First-principles data

compound; space group; method; volume [Å³ per atom]
CsGe₈Nb₃₂Te₃₂; P4/m, tetragonal; r²SCAN+rVV10; 29
ZnLi₂GeTe₄; I4̄2m, tetragonal; r²SCAN+rVV10; 29
GaFe₃La₂Ba₄O₁₂F₂; P4mm, tetragonal; r²SCAN+U; 14
RhLa₄Te₃; P2/c, monoclinic; r²SCAN+rVV10; 33